low-density amorphous InGaZnO₄ (4.75 g/cm³), In atom (bonded to 5 O; 3.96 Å from the defect) at an O vacancy (charge 0; the missing O was bonded to 2 In and 1 Zn; nearest metals Zn at 1.6 Å, In at 1.9 Å, In at 2.5 Å, Ga at 3.0 Å and Ga at 3.5 Å); HSE06 on r²SCAN geometries (remark: such values missed their lab check, which had only other elements; a learned potential made the glass); quadrupole coupling C_Q of ¹¹⁵In: 139 MHz